DFT results

Q: What does r²SCAN give for GaCa$_2$BaO$_4$F (No. 140) (same cell size and shape as BaSr$_2$GaO$_4$F) (remark: doubtful)?
A: The hole effective mass m$_h$* harmonically averaged over directions is 2.468 m0.

Q: What does SCAN give for PbSbAsO$_6$ (No. 149) (same cell size and shape as BaSbAsO$_6$)?
A: The hole effective mass m$_h$* harmonically averaged over directions is 0.704 m0.

Q: What does r2SCAN+D3(BJ) give for Sb2O3 (P21/m) (remark: doubtful)?
A: The hole effective mass m$_h$* harmonically averaged over directions is 1.190 m0.

Task: estimate the optB88-vdW+U+SOC result for Li$_2$UBa$_2$S$_5$ (No. 12).
Answer: hole effective mass m$_h$* harmonically averaged over directions 0.576 m0, highest spin magnetic moment among all atomic sites 1.697 μB and largest orbital moment magnitude on any atom 2.639 μB

Q: What does HLE17 give for wurtzite-stannite copper cadmium germanium sulfide (No. 31)?
A: The hole effective mass m$_h$* harmonically averaged over directions is 0.716 m0.

Task: estimate the optB88-vdW result for C$_4$H$_4$O$_2$ (No. 2) (at p = 4 GPa).
Answer: hole effective mass m$_h$* harmonically averaged over directions 2.432 m0

Q: What does rVV10 give for Sn$_6$H$_{16}$O$_4$P$_2$ (No. 2) ((100) in-plane biaxial strain of +1.5%, no out-of-plane cell relaxation) (remark: doubtful: it relaxed to a cell whose proportions differ from the given one's by over 8%)?
A: The hole effective mass m$_h$* harmonically averaged over directions is 1.470 m0, the energy relative to the unstrained structure is 0.812 meV atom⁻¹ and the mean in-plane stress (negative in compression) is 0.553 GPa.

Task: estimate the GGA-PBEsol result for Bi$_3$Sr$_4$Li$_4$Sb (No. 107) (ε_[100] = -0.75%, uniaxial) (remark: doubtful).
Answer: hole effective mass m$_h$* harmonically averaged over directions 0.184 m0

Task: estimate the mBEEF result for bromoform (CHBr$_3$) (No. 173) (at p = 4 GPa) (remark: doubtful).
Answer: hole effective mass m$_h$* harmonically averaged over directions 1.071 m0

Q: What does r²SCAN give for AlAgMg$_2$Te$_4$ (No. 121) ((100) plane strained biaxially by -1%)?
A: The hole effective mass m$_h$* harmonically averaged over directions is 0.485 m0, the energy relative to the unstrained structure is 0.910 meV atom⁻¹ and the mean in-plane stress (negative in compression) is -0.453 GPa.

Q: What does GGA-PBEsol give for K2BaSnI6 (R3) (remark: doubtful)?
A: The hole effective mass m$_h$* harmonically averaged over directions is 1.661 m0.

Q: What does GGA-PBEsol give for tellurium trioxide (No. 167) (ε_[0001] = -0.8%, uniaxial)?
A: The hole effective mass m$_h$* harmonically averaged over directions is 2.611 m0, the energy relative to the unstrained structure is 0.435 meV atom⁻¹ and the longitudinal stress in uniaxial tension (+) or compression (−) is -1.480 GPa.

Q: What does r²SCAN give for ZnCu$_2$Ba$_2$O$_2$S$_2$ (No. 139)?
A: The hole effective mass m$_h$* harmonically averaged over directions is 0.800 m0.

Task: estimate the vdW-DF2 result for BiScS$_3$ (No. 161) ((0001) plane strained biaxially by +2%).
Answer: hole effective mass m$_h$* harmonically averaged over directions 1.061 m0

Q: What does r²SCAN give for SnTi$_3$O$_8$ (No. 3)?
A: The hole effective mass m$_h$* harmonically averaged over directions is 1.731 m0.

Q: What does vdW-DF-C09 give for ordered GaTe$_{0.25}$Se$_{0.75}$ (No. 8) (ε_[010] = +0.8%, uniaxial) (remark: doubtful: the differences between the cells may be largely numerical noise or rounding)?
A: The hole effective mass m$_h$* harmonically averaged over directions is 0.244 m0.